{"compound": "HfTa2VC3", "space_group": "R3m, #160", "system": "neutral v_Ta defect (site 1 of 2), 28-atom simulation cell", "method": "DFT-r2SCAN", "density of states within about 0.4 eV of the Fermi level [states/eV per atom]": 0.443}